Within GGA-PBEsol, Nb2CN (R-3m) (under uniaxial strain of -0.8% in the [0001] direction) is found to have a density of states within about 0.2 eV of the Fermi level of 0.314 states/eV per atom, a mean Fermi velocity of 7.194 10⁵ m/s, an energy relative to the unstrained cell of 0.913 meV/atom and a uniaxial stress, positive in tension of -3.242 GPa.
Within GGA-PBEsol, Pd6AlBBi (P-6) is found to have a density of states within about 0.2 eV of the Fermi level of 0.307 states/eV per atom.
CoNi2Cu (P2/m) (-3.6% (010) biaxial strain, out-of-plane dimension fixed) was studied in GGA-PBEsol, where its density of states within about 0.2 eV of the Fermi level equals 1.213 states/eV per atom, its mean Fermi velocity equals 2.497 10⁵ m/s, its spin polarisation near the Fermi level equals -71.34 %, its largest spin moment on one atom equals 1.623 μB and its energy relative to the unstrained cell equals 52.52 meV/atom.
HfTaSi (Amm2) (under uniaxial strain of +1.5% in the [010] direction) was studied in GGA-PBEsol, where its density of states within about 0.2 eV of the Fermi level equals 0.717 states/eV per atom.
Cu3Au-type PdCu3 was studied in RPBE, where its density of states within about 0.2 eV of the Fermi level equals 0.373 states/eV per atom and its mean Fermi velocity equals 7.132 10⁵ m/s.
Within optB88-vdW, Co2NiSi6 (P-3m1) is found to have a density of states within about 0.2 eV of the Fermi level of 0.227 states/eV per atom.
Cu2In3 (C2/m) (pressure: 5 GPa) was studied in GGA-PBEsol, where its density of states within about 0.2 eV of the Fermi level equals 0.333 states/eV per atom.
WIn2B2 (Imm2) (with the lattice vectors of WAl2B2) was studied in GGA-PBEsol (remark: doubtful), where its density of states within about 0.2 eV of the Fermi level equals 0.076 states/eV per atom.
Within GGA-PBE, WCoPtNi (Pmmm) (+0.8% (001) biaxial strain) is found to have a density of states within about 0.2 eV of the Fermi level of 1.333 states/eV per atom and a mean Fermi velocity of 2.220 10⁵ m/s.
SrSn2Si2 (P-3m1) was studied in GGA-PBEsol, where its density of states within about 0.2 eV of the Fermi level equals 0.262 states/eV per atom, its Drude plasma energy (mean over directions) equals 4.039 eV, its resistivity times mean free path, ρλ (mean over directions) equals 25.72 10⁻¹⁶ Ω m² and its resistivity times mean free path, ρλ (in the basal plane) equals 20.02 10⁻¹⁶ Ω m².
TiHfCN (R3m) was studied in GGA-PBE, where its density of states within about 0.2 eV of the Fermi level equals 0.311 states/eV per atom and its mean Fermi velocity equals 6.438 10⁵ m/s.
ordered In0.75Ga0.25Te0.75Se0.25 (Immm) was studied in GGA-PBEsol, where its density of states within about 0.2 eV of the Fermi level equals 0.397 states/eV per atom.
LuPt2Si2 (I4/mmm) was studied in SCAN, where its density of states within about 0.2 eV of the Fermi level equals 0.547 states/eV per atom.
Within GGA-PBEsol, a 2D slab of RhO2 (biaxially strained in plane by +2%) is found to have a density of states within about 0.2 eV of the Fermi level of 0.974 states/eV per atom, an energy relative to the unstrained cell of 11.86 meV/atom and a mean in-plane stress, positive in tension of 3.549 N/m.
Within GGA-PBE, NbMoS4 (P-6m2) is found to have a density of states within about 0.2 eV of the Fermi level of 0.421 states/eV per atom.
Within GGA-PBEsol, L12 AuCu3 is found to have a density of states within about 0.2 eV of the Fermi level of 0.256 states/eV per atom, a shear modulus (Hill average) of 55.91 GPa, a Young's modulus (Hill average) of 151.1 GPa, an elastic constant C11 of 213.4 GPa, an elastic constant C12 of 147.9 GPa and an elastic constant C44 of 79.96 GPa. In the lab, it shows a C11 of 190.7 GPa (fcc, single crystal, ordered), a C12 of 138.3 GPa (single crystal) and a C44 of 68 GPa (L1_2, single crystal, 298 K). In the lab, AuCu3 (fcc, Fm-3m) shows a Young's modulus of 114.74 GPa (polycrystal).
Within LAK, Pt2Si3 (P6_3/mmc) (-0.8% (0001) biaxial strain) is found to have a density of states within about 0.2 eV of the Fermi level of 0.252 states/eV per atom.
Within rev-vdW-DF2, GeScGaTe4 (R3m) is found to have a density of states within about 0.2 eV of the Fermi level of 0.424 states/eV per atom.
2H Cu3Al martensite (+0.5% (010) biaxial strain) was studied in GGA-PBEsol, where its density of states within about 0.2 eV of the Fermi level equals 0.328 states/eV per atom.
Within GGA-PBEsol, face-centered cubic Cu is found to have a density of states within about 0.2 eV of the Fermi level of 0.310 states/eV per atom and a mean Fermi velocity of 10.68 10⁵ m/s.
Within r²SCAN, Hf2MoN3 (P-3m1) is found to have a density of states within about 0.2 eV of the Fermi level of 0.469 states/eV per atom.
TiCo2Al2 (I4/mmm) (-1% (001) biaxial strain) was studied in GGA-PBE, where its density of states within about 0.2 eV of the Fermi level equals 0.830 states/eV per atom, its spin polarisation near the Fermi level equals -18.05 %, its largest spin moment on one atom equals 1.320 μB, its energy relative to the unstrained cell equals 0.793 meV/atom and its mean in-plane stress, positive in tension equals -1.101 GPa.
Within r²SCAN, MgAl (R-3m) (with the lattice vectors of InAl) is found to have a density of states within about 0.2 eV of the Fermi level of 0.406 states/eV per atom and a mean Fermi velocity of 12.28 10⁵ m/s.
Within GGA-PBE, B2 CoAl (Pm-3m) (at 3 GPa) is found to have a density of states within about 0.2 eV of the Fermi level of 0.415 states/eV per atom and a mean Fermi velocity of 2.847 10⁵ m/s.